Mg4Zn4S5Se3 in R3m, -2% biaxial strain in the (0001) plane
functional: DFT-PBEsol
cell parameter a: 3.874 Å
lattice parameter c: 79.35 Å
ρ_calc: 3.652 g/cm³
nearest-neighbor distance averaged over all atoms: 2.378 Å
shortest S–neighbor distance in the first coordination shell: 2.307 Å
distance from sulfur to the furthest atom in its first coordination sphere: 2.445 Å

GeSi3 in P21/m, at 1.5 GPa
functional: GFN1-xTB (tight binding)
lowest Γ-point phonon frequency excluding acoustic modes (imaginary reported as negative): 48.62 1/cm

CdSiNSb in P3m1, -0.75% uniaxial strain along [1-100]
functional: DFT-PBE
cell parameter a: 3.893 Å
lattice parameter c: 6.571 Å
ρ_calc: 5.291 g/cm³
nearest-neighbor distance averaged over all atoms: 2.090 Å
shortest Si–neighbor distance in the first coordination shell: 1.711 Å
distance from silicon to the furthest atom in its first coordination sphere: 1.711 Å

ReCaBa2S6 in I4/m, -3% uniaxial strain along [001]
functional: DFT-PBEsol
mean atomic volume: 23.7 Å3/atom

MoW3O12 in Pmm2, -0.75% biaxial strain in the (100) plane
functional: HSE06@PBE
theoretical lowest direct bandgap: 2.012 eV

Sn2CuCo in P-6m2, -2% uniaxial strain along [11-20]
functional: DFT (LDA)
density of states within about 0.2 eV of the Fermi energy: 0.714 states/eV per atom
strain energy E_s: 2.080 meV/atom
uniaxial stress (tension positive): -1.811 GPa

Pb2W in P6222, at 1.5 GPa
functional: DFT-r2SCAN
density of states within about 0.2 eV of the Fermi energy: 0.554 states/eV per atom

CuO in P42/mmc
functional: DFT-PBEsol
density of states within about 0.2 eV of the Fermi energy: 0.551 states/eV per atom
average v_F: 3.024 10⁵ m/s